Computed values

Crystal; Symmetry; Method; Result; measured
Cd2SnSiAs4; I-4, tetragonal; r2SCAN+rVV10; "V_zz(Sn) -0.66 ×10²¹ V/m²; EFG asymmetry parameter η at the Sn site 0.00; V_zz(Si) 0.165 ×10²¹ V/m²; EFG asymmetry parameter η at the Si site 0.00; V_zz(As) -13.8 ×10²¹ V/m²; EFG asymmetry parameter η at the As site 0.83"; -
Mo3ReBe8; P3m1; r2SCAN; V/N 10.2 Å³ per atom; -
Ba2GeO4; P21/c; r2SCAN shifted to the HSE06 gap; "refractive index extrapolated to infinite wavelength 1.83; electronic contribution to the dielectric constant 3.34; n(589 nm) 1.85; optical anisotropy Δn in the long-wavelength limit 0.036; birefringence (λ = 589 nm) 0.038; constringence 46"; Ba2GeO4 (orthorhombic, Pnma): refractive index 1.83 (at 589 nm, least principal value)
PtBi3Te; P21/m; r2SCAN+rVV10; "Te 5s PDOS per atom integrated over occupied states 1.9; DOS-weighted average of E − E_F over occupied Te 5s states -10.98 eV; Te 5p PDOS per atom integrated over occupied states 4.3; DOS-weighted average of E − E_F over occupied Te 5p states -2.50 eV"; -
Fr2KLuCl6; Fm-3m, cubic; HSE06; calculated band gap E_g 6.44 eV; -
Ba3SrU2O9; C2, monoclinic; r2SCAN+U; electron effective mass m* 6.90 m₀; -
K2TiAt6; Fm-3m, cubic; r2SCAN+rVV10; E_f -0.96 eV atom⁻¹; -
BaCaSn; P4/nmm; r2SCAN; "V_zz(Ba) 4.11 ×10²¹ V/m²; EFG asymmetry parameter η at the Ba site 0.00; magnitude of C_Q(Ba) 23.4 MHz; highest zero-field quadrupole resonance frequency of the Ba nuclei 11.7 MHz; V_zz(Ca) 0.57 ×10²¹ V/m²; EFG asymmetry parameter η at the Ca site 0.00"; -
Sc2WH6; Fm-3m; r2SCAN; "nearest-neighbour W–H distance 1.80 Å; nearest-neighbour Sc–H distance 2.41 Å"; -
CsMnThS3; Cmcm; r2SCAN+rVV10; net magnetic moment μ 0.67 Bohr magnetons per atom; -
Co4ZnSi3; R3; r2SCAN; net magnetic moment μ 0.27 Bohr magnetons per atom; -
Hf2V3Cr; R-3m, rhombohedral; r2SCAN; "Hf 5d PDOS per atom integrated over occupied states 3.1; DOS-weighted average of E − E_F over occupied Hf 5d states -1.36 eV; V 3d PDOS per atom integrated over occupied states 3.9; DOS-weighted average of E − E_F over occupied V 3d states -1.27 eV; Cr 3d PDOS per atom integrated over occupied states 5.1; DOS-weighted average of E − E_F over occupied Cr 3d states -1.55 eV"; -
Tl4AsI7; C2/m, monoclinic; r2SCAN+rVV10; E_f -0.48 eV atom⁻¹; -
CsTl2PbCl5; Immm; HSE06; calculated band gap E_g 3.48 eV; -
Sr2ScPd4Sn3; P-4m2, tetragonal; r2SCAN; "ħω_p 3.42 eV; root mean square (RMS) electron velocity on the Fermi surface 4.81 ×10⁵ m/s; figure of merit ρ_0λ 20.9 ×10⁻¹⁶ Ω m²; ħω_p,min 2.07 eV; ħω_p (max) 3.92 eV; product of resistivity and electron mean free path along the most favourable axis 16.0 ×10⁻¹⁶ Ω m²"; -
V2Ni3Ge; P63/mmc; r2SCAN; "shear modulus μ 103 GPa; Young modulus 263 GPa; ν 0.28; crystal density 8.01 g/cm3; incompressibility K 199 GPa; A^U 0.10"; -
Sc2AlN; P63/mmc; r2SCAN; V/N 16.1 Å³ per atom; -
Sc5Ni2Au; I4/mcm, tetragonal; r2SCAN; "ħω_p 1.87 eV; root mean square (RMS) electron velocity on the Fermi surface 1.67 ×10⁵ m/s; figure of merit ρ_0λ 26.3 ×10⁻¹⁶ Ω m²; ħω_p,min 1.72 eV; ħω_p (max) 2.15 eV; product of resistivity and electron mean free path along the most favourable axis 21.1 ×10⁻¹⁶ Ω m²"; -
Mn2CrTiTe6; R3, rhombohedral; r2SCAN+rVV10; "Te 5s PDOS per atom integrated over occupied states 1.8; DOS-weighted average of E − E_F over occupied Te 5s states -11.36 eV; Te 5p PDOS per atom integrated over occupied states 4.6; DOS-weighted average of E − E_F over occupied Te 5p states -2.96 eV"; -
BaCaCoO4; P2_1/m, monoclinic; r2SCAN+U; "magnitude of C_Q(Ca) 2.27 MHz; highest zero-field quadrupole resonance frequency of the Ca nuclei 0.452 MHz; V_zz(Co) 3.55 ×10²¹ V/m²; EFG asymmetry parameter η at the Co site 0.66; magnitude of C_Q(Co) 36.1 MHz; highest zero-field quadrupole resonance frequency of the Co nuclei 7.38 MHz"; -
Ho4Zr3O12; P-1, triclinic; r2SCAN shifted to the HSE06 gap; "principal refractive index at 589 nm (axis inclined 42° to c) 1.99; refractive index at 589 nm for light polarized at 42° to b 2.03; refractive index at 589 nm for light polarized at 48° to b 2.04"; -
RaGeTeO6; P-6c2, hexagonal; r2SCAN + spin-orbit coupling; "VB spin splitting 9 meV; conduction band spin-splitting energy 0.00 meV"; -
MgPt5Au2; I4/mmm; HSE06; calculated band gap E_g 0.00 eV; -
chromium(III) sulfide (Cr2S3); P-1, triclinic; r2SCAN shifted to the HSE06 gap; "refractive index extrapolated to infinite wavelength 3.24; electronic contribution to the dielectric constant 10.5; n(589 nm) 3.91; optical anisotropy Δn in the long-wavelength limit 0.054; birefringence (λ = 589 nm) 0.398; direct absorption onset at α = 1 μm⁻¹ 1.73 eV"; -